| formula | method | length of the Ge-H bond to the dissociating ligand before dissociation [angstrom] | cumulative Wiberg-Mayer bond order of the leaving ligand to the remaining fragment | relaxed force constant (1/compliance constant) of the scissile bond [N/m] | QTAIM charge of the leaving ligand in the reactant [e] | bond snapping energy (electronic, unrelaxed fragments) [kJ/mol] |
|---|---|---|---|---|---|---|
| gas-phase reaction GeH3Et → GeH2Et + H | PBE0-D3(BJ) | 1.532 | 0.96 | 264 | -0.36 | 360 |
| gas-phase reaction GeH3I → GeH2I + H | PBE0-D3(BJ) | 1.523 | 0.95 | 275 | -0.32 | 344 |
| gas-phase reaction GeH3Cl → GeH2Cl + H | PBE0-D3(BJ) | 1.523 | 0.94 | 276 | -0.32 | 352 |